First-principles data

Formula  Space group  System  Functional  Result
Ba4CaTe5  -  (11-20) surface slab, around 10 Å thick, {110} surface in the parent cubic setting, substitutional Sr on the outermost Ba sites  r2SCAN meta-GGA  EA 2.56 eV
ScHfAg  -  (001) film, about 12 Å thick ({001} on the underlying tetragonal axes)  DFT-LDA  N(E) within ~0.2 eV of E_F 1.686 states/eV per atom
Cs2AgPbCl6  Fm-3m  -  r2SCAN meta-GGA  N(E) within ~0.4 eV of E_F 0.147 states/eV per atom; G_VRH 11.82 GPa; Hill Young's modulus E_H 31.42 GPa; C11 49.47 GPa; C12 21.28 GPa; C44 10.50 GPa
Mg5Pt4Zn4  P-1  -  r2SCAN meta-GGA  lattice parameter a 3.951 Å; b lattice parameter 7.678 Å; cell length c 7.678 Å